DFT results

the study of doping limits (r2SCAN, against HSE06's band edges) predicts that Al2GaN3 (Cmc21) has a p-type doping limit above the VBM of 0.32 eV, an n-type pinning energy below the CBM of -0.13 eV and a minimum of the electron and hole doping limits of -0.13 eV. the study of doping limits (r2SCAN, against HSE06's band edges) gives rhombohedral Nb2PbO6 (R3m) a p-type doping limit above the VBM of 1.81 eV. the study of doping limits (r2SCAN+rVV10, against HSE06's band edges) predicts that Hg2Mg3Se5 (C2) has a p-type doping limit above the VBM of 0.32 eV and an n-type pinning energy below the CBM of -0.13 eV. the study of doping limits (r2SCAN, against HSE06's band edges) predicts that Sn2Ni2NbSc (I-42d) has a p-type doping limit above the VBM of 0.07 eV, an n-type pinning energy below the CBM of -0.47 eV and a minimum of the electron and hole doping limits of -0.47 eV. the study of doping limits (r2SCAN, against HSE06's band edges) gives TiSn7O16 (Immm) a p-type doping limit above the VBM of 0.81 eV and an n-type pinning energy below the CBM of -1.43 eV.